r2SCAN gives an unsupported (0001) film with a thickness of 0.45 nm, made of Re (P6<sub>3</sub>/mmc, no. 194) (2-atomic-layer-thick film) an optimized spacing between layers 1 and 2, counted from the top surface of 2.021 Å.
r2SCAN gives an unsupported (112) film with a thickness of 2.35 nm, made of Al<sub>3</sub>Hf (I4/mmm, no. 139) (TiAl3-type structure, 10-atomic-layer film) an optimized spacing between layers 1 and 2, counted from the top surface of 2.327 Å, an optimized spacing between layers 2 and 3, counted from the top surface of 2.353 Å and an optimized spacing between layers 3 and 4, counted from the top surface of 2.349 Å.
r2SCAN gives an unsupported (0001) film with a thickness of 1.3 nm, made of TaN (P-6m2, no. 187) (9 atomic layers, Ta-terminated on both sides, ordered Cl adlayer of 6.7 atoms/nm² on the top surface) an optimized spacing between layers 1 and 2, counted from the top surface of 1.438 Å, an optimized spacing between layers 2 and 3, counted from the top surface of 1.443 Å and an optimized spacing between layers 3 and 4, counted from the top surface of 1.441 Å.
r2SCAN gives an unsupported (110) film with a thickness of 1.46 nm, made of OsSi (Pm-3m, no. 221) (7-atomic-layer-thick film) an optimized spacing between layers 1 and 2, counted from the top surface of 2.066 Å, an optimized spacing between layers 2 and 3, counted from the top surface of 2.073 Å and an optimized spacing between layers 3 and 4, counted from the top surface of 2.076 Å.